Calculated properties

formula  space group  case  functional  remark  result
4H-SiC  P63mc  N on C's site next to O on C's site, on the hexagonal site of C and the quasi-cubic site of C, net spin 1 μB at charge 0 and 0 μB at charge -1, in a metastable form at charge 0  HISS  one charge is never the lowest (negative U); it has rearranged away from the named sites; one vibration describes it poorly; such values missed their lab check  Huang–Rhys factor on the q = 0 potential energy surface, starting from the q = -1 structure 14; effective vibrational energy ħΩ of the charge 0 state along the 0/-1 configuration coordinate 43 meV; effective vibrational energy ħΩ of the charge -1 state along the 0/-1 configuration coordinate 37 meV; photoluminescence linewidth at 0 K for recombination of a valence-band hole with the defect in charge state -1 0.32 eV
cubic boron nitride  F-43m  B_i, spin-polarized, total moment 0 μB at charge state +3 and 1 μB at charge state +2  DD-r2SCAN  one charge is never the lowest (negative U); one vibration describes it poorly; from an extrapolated curve; such values missed their lab check  Huang–Rhys factor on the q = +2 potential energy surface, starting from the q = +3 structure 35
sapphire (aluminium oxide)  -  C_Al, spin state with total moment 0 μB for defect charge -1 and 1 μB for defect charge -2, metastable form of the defect at charge -1  r2SCAN  it has rearranged away from the named sites; one charge is never the lowest (negative U); one vibration describes it poorly; such values missed their lab check  Huang–Rhys factor on the q = -1 potential energy surface, starting from the q = -2 structure 25; effective vibrational energy ħΩ of the charge -1 state along the -1/-2 configuration coordinate 82 meV; Huang–Rhys factor on the q = -2 potential energy surface, starting from the q = -1 structure 27; effective vibrational energy ħΩ of the charge -2 state along the -1/-2 configuration coordinate 82 meV; photoluminescence linewidth at 0 K for recombination of a valence-band hole with the defect in charge state -2 0.56 eV
monoclinic ZrO2  P21/c  interstitial N, net spin 0 μB at charge -1 and 1 μB at charge -2  DD-r2SCAN  a lower electronic state was found; one charge is never the lowest (negative U); one vibration describes it poorly; such values missed their lab check  Huang–Rhys factor on the q = -1 potential energy surface, starting from the q = -2 structure 74; effective vibrational energy ħΩ of the charge -1 state along the -1/-2 configuration coordinate 43 meV; effective vibrational energy ħΩ of the charge -2 state along the -1/-2 configuration coordinate 33 meV